First-principles data

| Crystal | Space group | Case | Theory | Formation enthalpy [eV] |
|---|---|---|---|---|
| Ca4Au5Si3 | Cm | neutral Ca vacancy (next to 7 Au, 4 Ca and 5 Si), 36-atom cell, from the pure elements | PBEsol | 2.9 |
| rhombohedral Ta2W4Mo | R-3m, #166 | neutral H interstitial (H_{i}), supercell size: 28 atoms, reference: pure elements | r2SCAN | 0.2 |